DFT results

When K₂UMoO₆ [I4/mmm] is calculated with r2SCAN+U, the Mo NQCC (absolute value) is 3.81 MHz and the highest zero-field quadrupole resonance frequency of the Mo nuclei is 1.14 MHz.

When Hf₃RuAl₃Ge₂ [P-62m] is calculated with DFT (r2SCAN), the Al NQCC (absolute value) is 9.68 MHz, the highest zero-field quadrupole resonance frequency of the Al nuclei is 2.81 MHz, the EFG tensor eigenvalue V_zz for Ge is -4.78 ×10²¹ V/m², the EFG asymmetry parameter η at the Ge site is 0.00, the Ge NQCC (absolute value) is 22.7 MHz and the highest zero-field quadrupole resonance frequency of the Ge nuclei is 3.78 MHz.

We ran DFT (r2SCAN) on Sr₂NBr [R-3m] and found that its N NQCC (absolute value) is 0.518 MHz, its highest zero-field quadrupole resonance frequency of the N nuclei is 0.388 MHz, its EFG tensor eigenvalue V_zz for Br is 6.96 ×10²¹ V/m², its EFG asymmetry parameter η at the Br site is 0.00, its Br NQCC (absolute value) is 51.9 MHz and its highest zero-field quadrupole resonance frequency of the Br nuclei is 26.0 MHz.

When Sr₂Rh₄ZnAs₃ [P-4m2] is calculated with DFT (r2SCAN), the Zn NQCC (absolute value) is 4.39 MHz and the highest zero-field quadrupole resonance frequency of the Zn nuclei is 1.32 MHz.

When K2Zn(SeO3)2 [R-3m] is calculated with DFT (r2SCAN), the Zn NQCC (absolute value) is 1.63 MHz, the highest zero-field quadrupole resonance frequency of the Zn nuclei is 0.489 MHz, the EFG tensor eigenvalue V_zz for Se is -34.9 ×10²¹ V/m², the EFG asymmetry parameter η at the Se site is 0.00, the EFG tensor eigenvalue V_zz for O is 13.4 ×10²¹ V/m² and the EFG asymmetry parameter η at the O site is 0.16.

When Sc₅Mg₂Ir₂In [P4/mbm] is calculated with DFT (r2SCAN), the In NQCC (absolute value) is 141 MHz and the highest zero-field quadrupole resonance frequency of the In nuclei is 23.5 MHz.

We ran DFT (r2SCAN) on ScMgHfZr₃ [P2₁/m] and found that its Mg NQCC (absolute value) is 5.15 MHz, its highest zero-field quadrupole resonance frequency of the Mg nuclei is 1.55 MHz, its EFG tensor eigenvalue V_zz for Hf is -3.18 ×10²¹ V/m², its EFG asymmetry parameter η at the Hf site is 0.76, its Hf NQCC (absolute value) is 259 MHz and its highest zero-field quadrupole resonance frequency of the Hf nuclei is 52.2 MHz.

When Cu₂InSnSe₄ [I-42m] is calculated with r2SCAN+rVV10, the In NQCC (absolute value) is 57.9 MHz, the highest zero-field quadrupole resonance frequency of the In nuclei is 9.65 MHz, the EFG tensor eigenvalue V_zz for Sn is 0.82 ×10²¹ V/m², the EFG asymmetry parameter η at the Sn site is 0.00, the EFG tensor eigenvalue V_zz for Se is -13.7 ×10²¹ V/m² and the EFG asymmetry parameter η at the Se site is 0.66.

When Zr6NS [R32] is calculated with DFT (r2SCAN), the S NQCC (absolute value) is 0.810 MHz and the highest zero-field quadrupole resonance frequency of the S nuclei is 0.405 MHz.

We ran DFT (r2SCAN) on LaZn₂Ga₂ [I4/mmm] and found that its Zn NQCC (absolute value) is 1.86 MHz, its highest zero-field quadrupole resonance frequency of the Zn nuclei is 0.559 MHz, its EFG tensor eigenvalue V_zz for Ga is -7.35 ×10²¹ V/m², its EFG asymmetry parameter η at the Ga site is 0.00, its Ga NQCC (absolute value) is 30.4 MHz and its highest zero-field quadrupole resonance frequency of the Ga nuclei is 15.2 MHz.

When La₆SbTe₃S₂ [C2/m] is calculated with r2SCAN+rVV10, the S NQCC (absolute value) is 0.543 MHz and the highest zero-field quadrupole resonance frequency of the S nuclei is 0.282 MHz.

When AsIO5 [Cc] is calculated with DFT (r2SCAN), the I NQCC (absolute value) is 1304 MHz and the highest zero-field quadrupole resonance frequency of the I nuclei is 390 MHz.

We ran r2SCAN+rVV10 on C₁₅H₁₀BF₂NO [P-1] and found that its O NQCC (absolute value) is 8.88 MHz, its highest zero-field quadrupole resonance frequency of the O nuclei is 2.62 MHz, its EFG tensor eigenvalue V_zz for N is 3.86 ×10²¹ V/m², its EFG asymmetry parameter η at the N site is 0.28, its N NQCC (absolute value) is 1.91 MHz and its highest zero-field quadrupole resonance frequency of the N nuclei is 1.57 MHz.

When Ti2Zn2In [Cmmm] is calculated with DFT (r2SCAN), the Zn NQCC (absolute value) is 11.2 MHz, the highest zero-field quadrupole resonance frequency of the Zn nuclei is 3.11 MHz, the EFG tensor eigenvalue V_zz for In is -9.20 ×10²¹ V/m², the EFG asymmetry parameter η at the In site is 0.99, the In NQCC (absolute value) is 172 MHz and the highest zero-field quadrupole resonance frequency of the In nuclei is 26.2 MHz.

We ran r2SCAN+U on Na₂CaCoF₆ [P2₁/c] and found that its Ca NQCC (absolute value) is 1.23 MHz, its highest zero-field quadrupole resonance frequency of the Ca nuclei is 0.263 MHz, its EFG tensor eigenvalue V_zz for Co is 9.51 ×10²¹ V/m², its EFG asymmetry parameter η at the Co site is 0.20, its Co NQCC (absolute value) is 96.6 MHz and its highest zero-field quadrupole resonance frequency of the Co nuclei is 20.6 MHz.

We ran r2SCAN+U on K₂NaTiF₆ [Immm] and found that its Na NQCC (absolute value) is 0.190 MHz, its highest zero-field quadrupole resonance frequency of the Na nuclei is 0.096 MHz, its EFG tensor eigenvalue V_zz for Ti is 8.91 ×10²¹ V/m², its EFG asymmetry parameter η at the Ti site is 0.17, its Ti NQCC (absolute value) is 53.2 MHz and its highest zero-field quadrupole resonance frequency of the Ti nuclei is 11.4 MHz.